Crystal & Space group & Theory & Calculated minimum direct band gap [eV] \\
\hline
NaLiTa$_{2}$O$_{6}$ & R3, No. 146 & PBE & 3.482 \\